Calculated properties

crystal	space group	system	theory	result
TaWN2	P-6m2	-3.6% biaxial strain in the (0001) plane	LDA (VWN)	theoretical energy gap 0.00 eV
Cu₆GaSb	Pmm2, no. 25	+4.5% shear deformation between [001] and [100]	PBEsol+D3	DOS within ~0.2 eV of E_F 0.270 states/eV per atom
In3NAs2	P3m1	at 2 GPa	r2SCAN	cell volume per atom 23.2 Å³/atom
LaCoGa₂	Cmcm, no. 63	-	r2SCAN	cell volume per atom 19.6 Å³/atom
Ag₂SnCl₆	R-3, no. 148	-	r2SCAN	theoretical energy gap 2.24 eV
ScMn₂Ge₄	I4/mmm, no. 139	-	r2SCAN	cell length a 6.536 angstrom; c lattice constant 5.418 angstrom; average distance from the Ge site to its 9 nearest neighbors 2.733 angstrom
NaInSnF₆	P312, no. 149	-	PBEsol	cell volume per atom 17.9 Å³/atom
PdInSn	R3m, no. 160	-	LDA	DOS within ~0.2 eV of E_F 0.443 states/eV per atom; mean Fermi speed 7.361 10⁵ m/s
FeCo₃Pt	P2₁/m, no. 11	at 8 gigapascals	PBEsol+DMFT	largest local d moment surviving at long times in the paramagnet 2.202 Bohr magnetons; maximum short-time (τ = 0) d-shell moment 2.589 Bohr magnetons
InAl₃PBi₃	Pmm2, no. 25	in the InGa₃PBi₃ lattice	SCAN+rVV10	DOS within ~0.2 eV of E_F 0.036 states/eV per atom
Ni12In3Sn	P4/mmm	-	vdW-DF2	theoretical energy gap 0.00 eV
LuNbN₂	P6₃/mmc, no. 194	-	SCAN+rVV10	E_f -1.83 eV per atom